First-principles data

Within r2SCAN+rVV10, SnTiMoS6 (P3m1) is found to have a computed energy gap of 0.0 eV.

Within r2SCAN, MnCo2Al (Fm-3m) (biaxial ε_∥ = -0.75%, (001) plane) is found to have a computed energy gap of 0.0 eV.

Within HSE06+D3, C2HgN2 (I-42d) (4 GPa) is found to have a computed energy gap of 5.8 eV.

Within LDA, HfZrCuAgSn4 (Pmm2) is found to have a computed energy gap of 0.0 eV.